{"formula": "periclase (MgO)", "case": "substitutional Co on the Mg site, charge -1, spin 1, about Oh symmetry, nucleus: Co with 6 O at 2.21 Å, part of the defect and with the most spin", "xc": "DFT-HSE06", "atomic spin population (Voronoi partitioning) [electrons]": 1.909, "Ns↑ − Ns↓ in the atom's PAW sphere [electrons]": 0.004, "atomic p spin population ρp (PAW sphere) [electrons]": 0.005, "atomic d spin population ρd (PAW sphere) [electrons]": 1.910}
{"formula": "the aqueous cleavage of the Ge-Si bond of GeH2(SiH3)-SiH3 (a cluster model of SiGe) by OH⁻", "case": "4 further explicit waters, etchant at 1 mol/L, direct path with no adduct", "xc": "LC-ωPBE-D3(BJ)/SMD//B3LYP-D4", "remark": "this method missed its lab check; the change with temperature is unreliable; ωB97M-V's barriers for Ge and SiGe are far above those from measured etch rates", "log10 of the reaction rate per bond in 1/s from the Eyring equation at 80 °C with 1 M etchant": -7.8}
{"formula": "h-BN", "case": "substitutional Al on the B site next to a N antisite on the B site, at the measured lattice, charge +1, spin 1/2, about C1 symmetry, nucleus: Al with 4 N at 1.74 to 2.04 Å, part of the defect, 2.75 Å from the atom with the most spin", "xc": "DFT-HSE06", "atomic spin population (Voronoi partitioning) [electrons]": 0.014, "Ns↑ − Ns↓ in the atom's PAW sphere [electrons]": 0.001, "atomic p spin population ρp (PAW sphere) [electrons]": 0.003, "atomic d spin population ρd (PAW sphere) [electrons]": 0.003}
{"formula": "monoclinic HfO2", "sg": "P21/c", "case": "La on Hf's site next to a vacancy of O, in its lowest form at each charge", "xc": "DFT-HSE06", "remark": "not checked against measurements", "(0/+) donor level above the valence band [eV]": 3.95, "pressure coefficient of ε(+1/0) − EV [meV/GPa]": -3, "d[EC − ε(+1/0)]/dP [meV/GPa]": 3}
{"formula": "beta-Ga2O3", "case": "substitutional C on the O site next to substitutional Fe on the Ga site, charge +3, spin 2, on the Ga site with 6 O at a mean 2.00 Å and the O site with 3 Ga at a mean 1.87 Å, about Cs symmetry, nucleus: Ga with 4 O at 1.79 to 1.92 Å, 2.8 Å from the atom with the most spin, mean of 2 alike", "xc": "DFT-HSE06", "remark": "the isotropic part lacks core polarization", "⁶⁹Ga principal hyperfine coupling constant (smallest in magnitude) [MHz]": 0.57, "intermediate-magnitude principal value of the ⁶⁹Ga hyperfine tensor [MHz]": 0.67, "largest-magnitude principal value of the ⁶⁹Ga hyperfine tensor [MHz]": 2.83}
{"formula": "amorphous Ga-Zn mixed oxide with a molar Ga-to-Zn ratio of 5:1", "case": "Ga atom (with a share of the trapped electrons; neighbours O at 1.90, 1.90 and 2.05 Å; nearest metal Ga at 2.55 Å; 1.69 Å from the defect) at an O vacancy (charge 0; the missing O was bonded to 3 Ga; nearest metals Ga at 1.5 Å, Ga at 1.7 Å, Ga at 2.9 Å, Ga at 3.0 Å and Zn at 3.5 Å)", "xc": "r²SCAN ΔSCF", "remark": "not checked against measurements; a learned potential made the glass", "XPS chemical shift ΔEb of the Ga 2p level relative to its mean in the defect-free film [eV]": -0.52}
{"formula": "gaseous WF6(thf)", "case": "name: hexafluoro(tetrahydrofuran)tungsten", "xc": "ωB97M-V//ωB97X-D3(BJ)", "remark": "not checked against measurements", "IP_vert [eV]": 11.02, "AIE (cation is a loosely bound fragment complex) [eV]": 9.27, "vertical electron affinity [eV]": 1.72, "adiabatic electron affinity (anion is a weakly bound complex of fragments) [eV]": 3.23, "VDE of the anion (dissociated into weakly bound fragments) [eV]": 4.04}
{"formula": "wurtzite AlN", "sg": "No. 186", "case": "substitutional Ti on the Al site next to substitutional Y on the Al site, charge 0, spin 1/2, about Cs symmetry, nucleus: Al with 4 N at 1.87 to 1.90 Å, 3.17 Å from the atom with the most spin, mean of 2 alike", "xc": "DD-PBE0 on HSE06 geometries", "remark": "the isotropic part lacks core polarization", "²⁷Al isotropic hyperfine coupling constant [MHz]": 14.2, "²⁷Al dipolar hyperfine coupling b (A∥ = a_iso + 2b) [MHz]": 1.16}
{"formula": "wurtzite GaN", "sg": "P63mc", "case": "Si on Ga's site next to interstitial N, charge +1, Cs symmetry, local vibrational mode: the 3rd highest of 11, mainly a stretch of N-Si", "xc": "DFT-r2SCAN", "change in harmonic wavenumber when the defect's silicon-28 atom is replaced by silicon-30 [cm-1]": -6.4, "harmonic ¹⁴N → ¹⁵N isotope shift for an N atom 1.76 Å from the defect Si atom [cm-1]": -16.9}
{"formula": "4H-SiC", "sg": "No. 186", "case": "C antisite on the Si site next to substitutional O on the C site, 4H polytype, charge +1, spin 1/2, on the hexagonal site of C and the quasi-cubic site of Si, about Cs symmetry, nucleus: C with 1 C at 1.56 Å and 3 Si at 1.91 to 1.95 Å, 1.56 Å from the atom with the most spin, mean of 3 alike", "xc": "r²SCAN on HSE06 geometries", "remark": "in a test radical the isotropic part was over 25% off the all-electron value", "carbon-13 contact hyperfine coupling [MHz]": -18.9, "¹³C anisotropic hyperfine parameter b (A∥ = a + 2b) [MHz]": 1.88}
{"formula": "hexagonal La2O3(0001) dosed from the pristine state to 3.3 adsorbed HBr per nm²", "case": "1.20 nm² cell", "xc": "r²SCAN+rVV10", "remark": "a rebuilt layer, which a real surface needn't reach", "mean Bader charge per added hydrogen atom bonded to 1 O [e]": 0.57, "d_H-O (avg.), added H bound to 1 O [Å]": 0.963}
{"formula": "surface step Al(N(CH3)2)I2* → AlI2* + N(CH3)2* on ZrAl3(110) (D023 structure, Al-terminated)", "xc": "harmonic transition-state theory on optB88-vdW//rev-vdW-DF2", "remark": "the same calculation in rev-vdW-DF2 missed its lab check on barriers", "base-10 logarithm of the forward reaction rate constant in s⁻¹ at 200 °C": 6.9, "base-10 logarithm of the forward reaction rate constant in s⁻¹ at 300 °C": 8.0, "base-10 logarithm of the forward reaction rate constant in s⁻¹ at 400 °C": 8.8, "300 °C reverse rate constant per site at unit coverages, log10(k/s⁻¹)": 6.4, "log10 of the probability of reaction per surface impingement from the gas at 300 °C": 0.0}